Computed values

crystal, symmetry, case, functional, remark, highest-frequency Γ mode without LO–TO splitting [cm-1]
Fe2Ga3, P-3m1, -, DFT-HSE06, without LO-TO splitting, 272
HfNbCr4, F-43m, +1.5% biaxial strain in the (110) plane, MACE-MPA-0 (machine-learned potential), without LO-TO splitting, 291